Relaxed structures from a DFT study of interstitial H near the interface of Al2O3 on In-terminated InAs(001)

They can include metastable forms and reference structures, such as a clean host or a free molecule. Learned potentials proposed many of the starting structures, and made any amorphous part.

A periodic cell (Al62As40H3In48O104, charge +1), relaxed in HSE06:
257
Lattice="12.2171 0 0 0 12.2171 0 -0.1269 -0.2775 28.9809" pbc="T T T"
In 3.251 5.473 0.036
In 2.659 0.249 0.257
In 6.343 8.788 0.443
In 9.036 6.203 0.608
In 11.986 8.951 0.65
In 9.401 11.697 0.723
In 6.055 3.216 0.802
As 1.417 4.256 1.554
As 4.5 7.341 1.635
As 1.498 10.617 1.772
As 10.737 1.376 1.903
As 4.434 1.461 1.864
As 7.44 10.588 2.002
As 7.678 4.631 2.194
As 10.605 7.462 2.25
In 3.045 8.982 3.197
In 0.094 5.834 3.322
In 2.9 2.98 3.366
In 0.043 12.083 3.445
In 9.196 2.892 3.471
In 5.949 6.091 3.503
In 9.018 9.077 3.544
In 5.927 12.144 3.457
As 1.549 7.474 4.819
As 7.56 1.402 4.917
As 10.743 4.415 4.939
As 4.453 4.46 4.929
As 4.473 10.492 4.883
As 10.655 10.592 4.945
As 1.505 1.416 4.965
As 7.518 7.54 5.03
In 6.027 2.937 6.43
In 9.131 5.95 6.397
In 12.186 8.967 6.372
In 3.008 12.052 6.434
In 12.179 2.89 6.507
In 2.993 6.008 6.476
In 6.022 9.079 6.51
In 9.097 12.093 6.458
As 7.588 4.445 7.932
As 10.646 7.466 7.936
As 1.462 10.524 7.919
As 4.54 1.365 7.956
As 10.612 1.389 7.991
As 1.476 4.448 7.993
As 4.55 7.498 8.004
As 7.577 10.584 8.011
In 12.144 12.035 9.447
In 3.004 2.892 9.472
In 9.081 2.928 9.488
In 6.081 5.942 9.504
In 12.116 5.921 9.508
In 9.11 8.989 9.466
In 3.035 9.071 9.458
In 6.063 12.112 9.546
As 1.519 7.477 10.88
As 1.435 1.367 10.974
As 4.553 4.375 11.002
As 7.61 7.461 11.028
As 10.645 10.516 10.98
As 4.51 10.592 11.046
As 7.588 1.439 11.064
As 10.603 4.378 11.078
In 2.988 5.945 12.415
In 0.065 9.007 12.398
In 2.959 -0.075 12.547
In 6.037 8.987 12.506
In 9.147 12.08 12.491
In 12.125 2.799 12.578
In 6.035 2.905 12.632
In 9.133 5.964 12.606
As 10.886 7.446 13.901
As 7.533 10.618 13.936
As 1.475 4.412 13.969
As 4.4 7.501 13.95
As 1.432 10.58 14.029
As 10.717 1.19 14.196
As 4.447 1.388 14.175
As 7.507 4.495 14.176
In 9.286 9.114 15.106
In 8.812 2.539 15.333
In 3.173 3.238 15.542
In 0.061 5.914 15.552
In 5.767 5.942 15.591
H 8.255 7.713 15.598
In 2.95 9.139 15.568
In 5.876 11.881 15.601
In 12.074 11.69 15.837
O 7.232 1.289 15.938
O 11.055 9.903 16.232
O 4.735 10.078 16.195
O 4.033 4.968 16.464
O 11.03 4.988 16.789
O 6.44 7.466 16.891
O 1.443 6.716 17.004
O 3.82 7.657 17.225
Al 5.226 8.685 17.192
O 1.375 0.033 17.322
O 8.578 9.661 17.328
O 2.368 2.615 17.374
O 8.962 2.584 17.386
Al 3.076 6.055 17.527
O 9.822 7.578 17.495
Al 8.038 7.927 17.533
O 1.827 9.606 17.542
Al 7.246 1.324 17.699
O 8.226 5.25 17.726
Al 9.882 5.829 17.707
O 5.897 0.124 17.805
O 11.473 1.561 17.768
Al 10.644 9.169 17.783
Al 0.948 1.626 17.977
Al 1.358 8.057 18.175
O 8.605 0.393 18.412
Al 8.228 3.714 18.516
O 5.936 9.598 18.48
Al 8.746 10.903 18.542
Al 1.921 11.07 18.51
Al 9.969 1.664 18.679
O 6.712 2.76 18.656
O 11.965 8.446 18.837
O 10.497 10.661 18.796
Al 5.226 11.15 18.843
O 2.599 4.92 18.933
Al 2.889 3.181 18.988
O 7.626 7.603 19.289
O 3.522 11.114 19.271
O 5.515 5.107 19.351
O 10.021 5.85 19.46
O 2.357 7.432 19.477
O 1.545 2.169 19.626
O 9.187 2.963 19.816
Al 6.326 6.493 19.862
O 8.1 10.173 19.94
O 0.787 11.548 19.904
Al 5.785 3.521 19.971
O 4.193 2.681 20.088
Al 6.639 9.123 20.137
O 5.252 7.871 20.243
Al 11.189 11.487 20.173
O 10.598 0.91 20.297
Al 1.947 5.748 20.411
O 0.214 6.207 20.385
O 11.489 3.414 20.535
Al 11.59 7.849 20.469
Al 11.108 5.071 20.576
O 5.677 10.807 20.608
Al 8.99 6.652 20.725
Al 3.571 7.912 20.704
O 9.864 8.176 20.882
Al 0.791 2.846 21.072
O 7.415 6.039 21.196
Al 3.979 10.856 21.244
Al 10.035 2.351 21.343
O 2.924 9.415 21.393
Al 8.91 9.722 21.444
Al 1.421 0.034 21.452
O 3.154 0.233 21.506
O 6.694 3.532 21.485
O 3.197 6.385 21.491
O 5.824 1.037 21.618
O 1.72 4.247 21.58
O 10.549 10.578 21.574
Al 4.177 1.716 21.671
O 10.069 5.615 21.862
O 0.121 8.382 21.932
O 7.347 8.735 21.863
O 0.713 1.468 22.156
O 8.693 1.596 22.302
Al 6.394 11.642 22.273
O 8.124 11.07 22.381
Al 7.006 2.105 22.499
O 0.834 10.978 22.458
Al 7.102 5.085 22.651
Al 1.572 9.308 22.682
O 4.868 10.905 22.881
O 3.878 2.71 23.022
O 10.844 2.986 22.954
Al 4.096 6.238 22.969
O 5.352 5.046 23.067
O 4.839 7.774 23.063
Al 11.421 10.851 23.123
O 0.028 5.462 23.333
Al 6.527 8.077 23.299
Al 8.889 0.14 23.395
O 8.507 4.326 23.42
Al 1.542 4.579 23.39
Al 12.026 7.259 23.389
O 10.766 0.256 23.5
Al 10.382 4.823 23.501
O 1.57 7.667 23.53
O 6.992 0.461 23.723
Al 11.953 1.761 23.72
O 7.264 6.583 23.906
O 6.497 2.82 24.111
Al 4.878 3.651 24.063
O 2.937 5.499 24.134
O 2.487 9.953 24.055
O 10.503 6.879 24.195
O 1.028 3.163 24.29
H 2.13 7.382 24.254
O 11.643 9.555 24.256
Al 3.841 11.035 24.292
O 6.513 9.087 24.842
O 3.79 0.384 24.913
Al 8.293 3.609 25.008
O 8.833 11.4 24.963
Al 6.621 1.214 25.287
O 10.016 4.248 25.316
O 0.328 1.087 25.39
Al 7.429 10.432 25.493
O 4.628 4.365 25.686
Al 7.22 6.313 25.68
O 3.481 7.762 25.7
Al 2.382 9.206 25.686
O 8.254 1.964 25.767
O 4.148 10.088 25.803
Al 1.227 2.574 25.937
Al 3.766 5.945 25.862
Al 10.315 6.925 25.901
Al 5.117 8.471 26.006
Al 11.93 9.49 26.008
O 7.255 4.573 26.098
O 0.946 8.113 26.056
O 6.369 11.718 26.123
O 5.444 2.012 26.339
O 5.611 6.782 26.252
Al 3.882 1.211 26.404
O 8.633 7.095 26.401
O 1.331 10.501 26.43
Al 0.459 -0.193 26.617
O 11.177 11.103 26.564
Al 9.489 11.369 26.615
O 11.561 5.889 26.715
O 2.644 2.271 26.802
Al 10.911 4.205 26.83
O 10.685 8.434 26.767
Al 5.836 3.69 26.937
O 8.372 9.987 26.921
Al 5.063 10.956 27.048
O 0.221 3.389 27.11
O 2.455 5.769 27.104
Al 0.894 6.733 27.184
Al 8.625 2.03 27.537
O 5.549 9.351 27.617
O 4.005 -0.074 27.722
Al 9.112 8.587 27.691
O 9.023 0.317 27.85
O 10.087 2.951 27.857
O 7.141 2.747 28.12
O 0.788 0.564 28.192
H 9.65 5.277 28.168
O 4.91 4.191 28.424
O 0.86 7.296 28.799
In 11.959 2.314 28.91
O 8.04 7.718 28.862
O 10.089 9.666 28.928

A periodic cell (Al62As40H3In48O104, charge +1), relaxed in HSE06:
257
Lattice="12.2171 0 0 0 12.2171 0 -0.1269 -0.2775 28.9809" pbc="T T T"
O 0.907 7.414 0.021
In 3.214 5.409 0.086
In 6.33 8.441 0.128
In 2.697 0.26 0.245
In 9.163 6.191 0.677
In 11.992 8.942 0.733
In 9.32 11.623 0.747
In 6.044 3.172 0.795
As 1.4 4.128 1.547
As 4.52 7.256 1.616
As 1.555 10.602 1.756
As 10.739 1.284 1.878
As 4.471 1.404 1.889
As 7.353 10.385 1.884
As 7.713 4.579 2.154
As 10.643 7.457 2.361
In 3.105 8.954 3.171
In 0.151 5.771 3.304
In 2.917 2.919 3.374
In 9.23 2.853 3.447
In 0.065 12.031 3.437
In 6.024 12.033 3.397
In 5.987 6.023 3.485
In 8.961 9.074 3.53
As 1.6 7.434 4.791
As 7.596 1.346 4.883
As 4.478 4.41 4.92
As 10.772 4.375 4.925
As 4.513 10.462 4.872
As 10.664 10.542 4.927
As 1.516 1.364 4.969
As 7.525 7.489 5.031
In -0.004 8.92 6.337
In 6.061 2.882 6.402
In 9.158 5.912 6.381
In 3.039 12.009 6.422
In 9.132 12.061 6.444
In -0.019 2.853 6.501
In 3.029 5.974 6.464
In 6.037 9.036 6.505
As 4.568 1.33 7.946
As 7.61 4.405 7.914
As 10.675 7.432 7.92
As 1.482 10.482 7.901
As 10.633 1.357 7.991
As 1.501 4.417 7.98
As 4.568 7.465 8.008
As 7.602 10.553 7.996
In 9.142 8.965 9.447
In 12.174 12.002 9.431
In 3.034 2.865 9.458
In 9.103 2.902 9.479
In 6.108 5.909 9.488
In 12.144 5.892 9.496
In 3.055 9.047 9.451
In 6.094 12.083 9.536
As 1.542 7.454 10.877
As 1.46 1.341 10.963
As 4.575 4.354 10.996
As 7.633 7.441 11.009
As 10.669 10.498 10.973
As 4.532 10.572 11.041
As 7.609 1.421 11.062
As 10.626 4.353 11.071
In 3.019 5.933 12.41
In 0.087 8.989 12.386
In 2.99 -0.085 12.543
In 6.073 8.975 12.493
In 9.18 12.073 12.485
In 12.153 2.776 12.568
In 6.059 2.894 12.63
In 9.146 5.943 12.586
As 10.896 7.43 13.879
As 4.437 7.491 13.944
As 7.559 10.618 13.928
As 1.493 4.402 13.96
As 1.463 10.558 14.026
As 10.746 1.18 14.204
As 4.46 1.396 14.178
As 7.523 4.492 14.179
In 9.308 9.1 15.084
In 8.842 2.544 15.334
In 3.193 3.259 15.549
In 0.059 5.9 15.528
In 5.784 5.943 15.61
H 8.252 7.746 15.6
In 2.99 9.13 15.561
In 5.907 11.896 15.585
In 12.105 11.661 15.826
O 7.258 1.298 15.935
O 11.054 9.898 16.231
O 4.767 10.095 16.193
O 4.037 4.991 16.49
O 11.032 4.998 16.79
O 6.466 7.478 16.908
O 1.445 6.743 16.953
O 3.848 7.68 17.204
Al 5.256 8.703 17.181
O 1.336 0.036 17.368
O 2.388 2.617 17.374
O 8.948 2.597 17.395
O 8.606 9.672 17.384
Al 3.068 6.093 17.542
O 9.817 7.584 17.492
Al 8.048 7.941 17.567
O 1.839 9.629 17.574
Al 7.264 1.35 17.698
O 8.218 5.267 17.721
Al 9.88 5.838 17.701
O 5.927 0.134 17.794
O 11.474 1.635 17.789
Al 10.609 9.195 17.786
Al 0.948 1.655 17.976
Al 1.307 8.074 18.123
O 8.609 0.42 18.442
Al 8.223 3.737 18.519
O 5.931 9.596 18.506
Al 8.763 10.934 18.58
Al 1.925 11.089 18.553
Al 9.975 1.697 18.696
O 6.707 2.783 18.668
O 11.94 8.456 18.826
O 10.518 10.698 18.807
Al 5.241 11.173 18.829
O 2.613 4.923 18.945
Al 2.905 3.184 18.989
O 7.632 7.622 19.333
O 3.545 11.177 19.271
O 5.525 5.144 19.396
O 2.362 7.389 19.36
O 9.998 5.871 19.457
O 1.559 2.182 19.62
O 9.188 3 19.823
Al 6.338 6.519 19.924
Al 5.791 3.547 19.991
O 8.124 10.187 19.978
O 0.813 11.533 19.995
O 4.198 2.71 20.118
Al 6.651 9.159 20.167
Al 11.209 11.519 20.189
O 10.6 0.936 20.311
O 0.205 6.206 20.323
O 5.257 7.89 20.312
Al 1.923 5.749 20.405
O 11.5 3.429 20.524
Al 11.594 7.848 20.464
Al 3.535 7.948 20.54
Al 11.097 5.082 20.561
O 5.713 10.851 20.596
Al 8.992 6.67 20.747
O 9.877 8.193 20.925
Al 0.795 2.839 21.059
Al 4.026 10.898 21.249
Al 10.045 2.395 21.349
O 7.404 6.126 21.291
O 2.96 9.439 21.276
O 6.707 3.603 21.503
O 3.091 6.542 21.524
Al 8.943 9.755 21.48
Al 1.445 -0.002 21.556
O 3.177 0.249 21.552
O 5.859 1.096 21.603
O 1.718 4.26 21.571
O 10.601 10.584 21.584
Al 4.198 1.743 21.704
O 10.061 5.633 21.838
O 0.226 8.364 21.873
O 7.347 8.786 21.931
O 0.72 1.468 22.159
O 8.71 1.648 22.316
Al 6.451 11.713 22.262
O 8.167 11.128 22.406
Al 7.027 2.169 22.511
Al 1.653 9.257 22.632
O 0.907 10.941 22.617
Al 7.059 5.116 22.704
O 10.839 3.025 22.942
O 4.965 10.953 22.879
O 5.269 5.16 23.026
Al 3.964 6.286 23
O 3.954 2.732 23.07
O 4.798 7.881 23.154
Al 11.432 10.816 23.16
O 0.015 5.604 23.264
Al 8.919 0.198 23.428
Al 1.426 4.623 23.351
Al 6.604 8.165 23.411
H 4.189 8.637 23.365
O 10.785 0.246 23.5
O 8.523 4.491 23.471
Al 10.371 4.961 23.523
Al 12.019 7.434 23.472
O 7.001 0.568 23.723
Al 11.934 1.79 23.698
O 2.923 9.739 23.814
O 1.463 7.941 23.872
O 6.574 3.006 24.078
Al 4.908 3.738 24.092
O 2.816 5.486 24.105
O 7.103 6.633 24.083
O 10.48 6.847 24.221
O 11.457 9.427 24.225
O 0.939 3.225 24.267
Al 3.943 11.038 24.328
O 3.676 0.385 24.882
O 6.542 9.177 24.886
Al 8.283 3.708 25.033
O 8.84 11.485 25.013
O 0.356 1.099 25.316
Al 6.661 1.278 25.305
Al 2.26 8.825 25.283
O 10.011 4.282 25.355
Al 7.445 10.515 25.565
O 4.67 4.603 25.677
O 3.659 7.64 25.689
O 8.255 2.036 25.765
Al 3.417 5.852 25.805
O 4.262 10.121 25.808
Al 1.176 2.607 25.898
Al 7.232 6.408 25.883
Al 10.353 6.894 25.936
O 1.339 10.446 25.902
Al 11.956 9.452 25.973
O 5.376 2.158 26.145
O 7.246 4.639 26.179
Al 5.15 8.566 26.204
O 6.39 11.835 26.154
Al 3.83 1.316 26.303
O 0.97 8.098 26.325
Al 0.571 11.951 26.424
O 8.72 7.09 26.482
O 11.253 11.079 26.541
O 2.68 2.49 26.64
Al 9.565 11.358 26.644
O 11.546 5.851 26.781
O 10.731 8.42 26.768
Al 5.815 3.751 26.944
Al 10.862 4.183 26.891
O 5.986 7.16 26.857
O 8.422 9.988 26.935
O 0.157 3.319 27.117
Al 5.041 11.09 27.057
O 2.317 5.701 27.159
Al 0.81 6.695 27.356
Al 8.599 2.002 27.541
O 3.986 0.097 27.661
Al 9.186 8.583 27.705
O 5.518 9.567 27.756
O 9.045 0.303 27.856
O 10.042 2.918 27.899
O 0.916 0.497 28.017
O 7.06 2.658 28.068
H 9.704 5.216 28.226
O 4.876 4.155 28.43
In 11.932 2.159 28.848
O 8.197 7.718 28.943
O 10.161 9.681 28.914

A periodic cell (Al62As40H3In48O104, charge -1), relaxed in HSE06:
257
Lattice="12.2171 0 0 0 12.2171 0 -0.1269 -0.2775 28.9809" pbc="T T T"
O 10.146 9.969 0.037
In 2.72 0.167 0.328
In 11.958 8.987 0.488
In 6.158 3.03 0.605
In 8.965 6.142 0.6
In 6.329 8.786 0.557
In 9.316 11.807 0.655
As 1.434 4.229 1.458
As 4.472 7.34 1.68
As 1.471 10.563 1.778
As 10.783 1.345 1.911
As 4.424 1.502 1.872
As 7.456 10.627 2.021
As 7.559 4.585 2.144
As 10.656 7.418 2.114
In 3.017 8.977 3.229
In 2.892 3.027 3.339
In 0.1 5.801 3.262
In 9.177 2.924 3.366
In 9.085 9.051 3.44
In 5.92 12.175 3.446
In 5.932 6.058 3.512
In 0.058 12.059 3.451
As 1.523 7.444 4.818
As 1.513 1.431 4.941
As 7.583 1.421 4.888
As 10.727 4.415 4.892
As 4.473 10.506 4.875
As 10.656 10.566 4.93
As 4.432 4.461 4.955
As 7.544 7.555 4.963
In 6.043 2.94 6.418
In 9.129 5.965 6.359
In 12.18 8.959 6.373
In 3.008 12.07 6.423
In 9.093 12.088 6.43
In 12.164 2.893 6.471
In 2.976 6.012 6.496
In 6.047 9.08 6.471
As 4.54 1.379 7.945
As 7.588 4.474 7.917
As 10.629 7.468 7.932
As 1.459 10.537 7.906
As 10.606 1.392 7.968
As 1.45 4.441 7.989
As 4.564 7.515 7.984
As 7.573 10.592 8
In 3.051 9.095 9.442
In 12.14 12.049 9.444
In 6.055 -0.09 9.541
In 2.994 2.896 9.472
In 9.082 2.947 9.467
In 12.091 5.917 9.507
In 6.08 5.964 9.514
In 9.104 9.001 9.471
As 1.523 7.48 10.831
As 1.429 1.376 10.986
As 7.573 1.477 11.04
As 4.549 4.378 10.996
As 7.602 7.488 11.044
As 10.632 10.544 10.98
As 4.5 10.622 11.046
As 10.582 4.387 11.087
In 2.973 5.955 12.397
In 0.076 9.01 12.357
In 9.126 -0.086 12.487
In 6.054 9.053 12.533
In 2.969 -0.041 12.585
In 12.115 2.815 12.595
In 9.11 5.978 12.641
In 6.033 2.923 12.659
As 10.908 7.455 13.86
As 4.368 7.551 13.886
As 1.464 4.433 13.977
As 1.428 10.567 14.002
As 7.505 10.728 13.953
As 10.658 1.245 14.211
As 4.453 1.424 14.225
As 7.464 4.538 14.217
In 9.2 9.067 15.014
H 8.068 7.713 15.183
In 8.767 2.6 15.419
In 3.183 3.312 15.578
In 0.014 5.917 15.559
In 5.69 6.053 15.599
In 2.919 9.131 15.592
In 11.982 11.643 15.736
In 5.856 11.922 15.734
O 7.191 1.338 16.044
O 4.748 10.108 16.102
O 10.913 9.9 16.169
O 4.014 5.04 16.528
O 10.876 5.042 16.719
O 6.457 7.601 16.832
O 1.413 6.715 16.954
O 3.853 7.7 17.061
O 1.157 0.032 17.233
Al 5.212 8.787 17.177
O 2.403 2.565 17.364
O 9.619 7.582 17.358
O 8.491 9.715 17.375
O 8.934 2.642 17.456
O 1.711 9.579 17.516
Al 3.041 6.154 17.62
Al 9.776 5.863 17.722
Al 7.933 8.027 17.661
Al 10.513 9.16 17.726
Al 7.263 1.332 17.812
O 11.469 1.776 17.812
O 8.127 5.27 17.852
O 6.015 0.048 17.962
Al 0.932 1.641 17.969
Al 1.208 8.033 18.15
Al 1.837 11.106 18.404
O 8.672 0.445 18.464
Al 8.209 3.737 18.625
O 5.731 9.611 18.6
Al 8.71 10.951 18.593
Al 9.999 1.738 18.738
O 11.757 8.253 18.655
O 6.725 2.747 18.788
O 10.469 10.644 18.797
O 3.425 11.439 18.876
Al 2.939 3.11 18.983
O 2.627 4.844 18.959
Al 5.093 11.209 19.026
O 2.496 7.322 19.192
O 7.533 7.691 19.336
O 5.534 5.099 19.492
O 10.036 5.845 19.471
O 1.587 2.141 19.62
O 9.221 3.009 19.889
O 0.799 11.583 19.878
Al 6.389 6.479 19.953
O 8.001 10.246 19.983
O 4.234 2.607 20.103
Al 5.797 3.509 20.095
Al 6.552 9.153 20.223
Al 11.215 11.5 20.154
O 10.633 0.928 20.322
O 0.288 6.219 20.286
Al 1.959 5.653 20.423
O 5.272 7.801 20.359
H 0.849 9.004 20.386
O 11.564 3.413 20.524
Al 11.193 5.079 20.544
Al 3.562 7.917 20.489
Al 11.665 7.937 20.486
Al 9.125 6.601 20.847
O 9.847 8.195 20.812
O 5.515 10.746 20.798
Al 0.84 2.781 21.088
O 7.518 6.057 21.259
O 2.998 9.373 21.273
Al 10.118 2.392 21.386
Al 8.932 9.723 21.423
Al 1.548 -0.123 21.455
O 3.087 6.527 21.466
O 10.602 10.533 21.521
O 3.302 0.054 21.622
Al 4.239 1.597 21.649
O 6.712 3.562 21.612
O 1.719 4.231 21.619
O 5.947 1.061 21.665
O 10.173 5.538 21.891
O 7.36 8.803 21.94
O 0.846 1.356 22.132
Al 1.333 9.084 22.106
Al 4.036 10.595 22.058
O 12.079 8.028 22.177
Al 6.6 11.699 22.222
O 8.788 1.673 22.361
O 0.825 10.802 22.405
O 8.283 11.154 22.368
Al 7.089 2.147 22.636
Al 7.106 5.136 22.722
O 3.885 2.675 22.933
Al 4.038 6.425 22.933
O 11.007 2.957 22.962
O 5.29 5.173 22.983
Al 11.41 10.757 23.11
O 4.843 7.925 23.159
O 5.417 10.913 23.213
Al 1.552 4.581 23.422
Al 6.544 8.164 23.384
Al 8.991 0.197 23.451
O 10.866 0.215 23.503
O 8.492 4.358 23.539
Al 10.457 4.938 23.614
O 0.125 5.524 23.554
O 1.718 8.293 23.622
Al 12.086 1.68 23.67
O 3.075 10.541 23.685
O 7.18 0.596 23.813
Al -0.044 7.352 23.843
Al 4.818 3.729 23.911
O 7.228 6.622 23.955
O 2.899 5.621 24.061
O 6.394 2.878 24.216
O 1.154 3.094 24.282
O 11.356 9.477 24.27
O 10.447 6.697 24.355
Al 4.366 11.349 24.518
Al 2.526 9.24 24.862
O 6.599 9.064 24.988
O 8.952 11.364 24.973
O 4.606 0.734 25.1
Al 8.315 3.652 25.144
O 0.585 0.903 25.282
Al 6.526 1.289 25.369
O 10.057 4.145 25.379
O 4.491 4.446 25.541
Al 7.52 10.463 25.542
Al 3.638 6.086 25.734
Al 7.206 6.419 25.73
O 0.456 7.605 25.651
O 3.459 7.913 25.667
O 8.19 2.045 25.947
Al 1.354 2.434 25.892
Al 11.948 9.279 25.913
O 1.403 10.191 25.948
O 4.313 10.236 25.856
Al 10.342 6.838 26.068
Al 5.096 8.537 26.094
O 7.221 4.664 26.178
O 5.547 6.806 26.283
O 6.531 11.744 26.281
Al 0.67 11.773 26.441
O 8.629 7.109 26.504
O 11.388 10.893 26.587
Al 9.711 11.199 26.566
Al 4.165 1.364 26.687
O 5.691 2.237 26.792
O 2.779 2.278 26.788
Al 5.65 4.014 26.771
Al 10.963 4.036 26.861
O 8.463 9.963 26.939
O 0.254 3.158 27.036
O 11.467 5.724 27.011
O 2.434 5.767 27.046
O 10.709 8.359 26.952
Al 0.829 6.644 27.094
Al 5.214 10.971 27.187
Al 8.758 1.825 27.644
O 9.48 0.22 27.74
O 5.56 9.339 27.732
O 4.148 -0.036 27.83
Al 9.093 8.565 27.782
O 10.139 2.894 27.946
O 0.986 0.353 28.027
H 9.241 5.089 28.117
O 5.029 4.299 28.403
O 0.971 7.567 28.527
In 12.01 2.076 28.822
O 7.605 1.708 28.907
In 3.175 5.245 28.978
O 8.007 7.719 28.956
